formula	case	theory	remark	result
amorphous Si₃N₄ surface with 4.3 NH₂ nm⁻² and 4.3 NH nm⁻²	tricarbonyl(trimethylenemethane)ruthenium adsorbed on a full inhibitor layer of pinacolborane (bound by HBpin + H* → BC6H12O2* + H2; 1.7 per nm²), less one molecule per cell,, in-plane cell area 1.16 nm², pressure of the gas 10 Pa	transition-state theory on optB88-vdW//r2SCAN+rVV10	not checked against measurements; one patch of a glass that a learned potential made; the slab has a lower form; with estimated vibrations	log10 θ_eq of the intact molecule at 250 °C, neglecting reactions -5.1
bare TaN(100) (cubic, distorted)	tricarbonyl(1,3-cyclohexadiene)ruthenium adsorbed, 1.54 nm² periodic slab model	r2SCAN+rVV10	a structure isn't fully relaxed; the ideal slab's distortion is peculiar to this cell	adsorption-induced change in cell dipole moment, positive with the positive end outward -0.22 e Å; ΔΦ 0.17 eV; zero-point energy (ZPE) contribution to the adsorption energy -0.01 eV; entropy change upon adsorption within the harmonic approximation, T = 250 °C, p = 1 bar -268 J/(mol K)